| Formula | Space group | Method | Calculated band gap in mBJ [eV] |
|---|---|---|---|
| InO | #139 | mBJ | 1.86 |